DFT results

At the transition-state theory on optB88-vdW//r²SCAN+rVV10 level, the reaction O-H* + SiMe2(tBu)(NMe2) → O-SiMe2(tBu)* + HNMe2 (SiMe2(tBu)(NMe2) = (tert-butyl)(dimethylamino)dimethylsilane) on amorphous SiO₂ with 4.1 OH/nm² (1.45 nm² cell, gas at 10 Pa) (remark: r2SCAN+rVV10 missed its lab check on sticking probabilities; a lower path may exist; one patch of a glass that a learned potential made; the slab has a lower form) shows a log10 of the net rate per site in s⁻¹ at 150 °C, for this reaction in the absence of competing ones of 1.7, a log10 of the net rate per site in s⁻¹ at 250 °C, for this reaction in the absence of competing ones of 0.8, a log10 of the net rate per site in s⁻¹ at 350 °C, for this reaction in the absence of competing ones of 0.1 and a log10 of the net rate per site in s⁻¹ at 450 °C, for this reaction in the absence of competing ones of -0.4.